DFT results

| compound | symmetry | case | observed | functional | electron affinity (EA) [eV] |
|---|---|---|---|---|---|
| ordered Si₀.₅Ge₀.₅(001) slab | #15 | H-passivated thin film, t = 8.3 Å | - | GGA-PBEsol | 3.60 |
| B1 BaO(001) slab | - | thickness t = 11.0 Å | BaO (Fm-3m): electron affinity = 1.3 eV | HSE06@PBE | 0.93 |
| tin oxide SnO | #31 | nanosheet, 2-layer | SnO (P4/nmm): electron affinity = 3.8 eV (printed film about 4 nm thick, UPS) | r²SCAN | 3.05 |
| MgTa2O6 | P42/mnm | (001) surface, 9.2 Å film | - | PBE0@PBE | 3.93 |
| ordered Ga₀.₅Al₀.₅As(112̄0) slab | #160 | thickness t = 4.0 Å | - | GGA-PBEsol | 3.77 |
| wurtzite CdTe(101̄0) slab | #186 | thickness t = 16.1 Å | CdTe (cubic, F-43m): electron affinity = 4.28 eV | PW91 | 4.27 |
| lithium hafnium fluoride Li₂HfF₆ | #162 | (101̄0) face, thickness t = 4.3 Å | - | GGA-PBEsol | 1.23 |
| beta-Sn₃N₄(0001) slab | - | thickness t = 5.2 Å | - | GGA-PBE | 5.55 |